formula, space group, method, result
CoRe2O8·4H2O, P-1, r2SCAN+U+rVV10, elastic constant (C45) -1.7 GPa; elastic constant (C46) -3.2 GPa; elastic constant (C56) -0.8 GPa
Rb2Pu2ZrSe6, C2/m, r2SCAN+rVV10 shifted to the HSE06 gap, calculated onset above band gap 0.88 eV; onset of direct absorption at 10 per μm 2.57 eV; direct absorption at 589 nm 0.030 per μm; efficiency of an ideal solar cell 0.5 μm thick by direct absorption 9.7 %
IrPd3Sn4, Pm, r²SCAN, states at Fermi level with spin-orbit coupling 0.26 per eV per atom
Rb2KAgCl4, Cmcm, HSE, calculated band gap 4.62 eV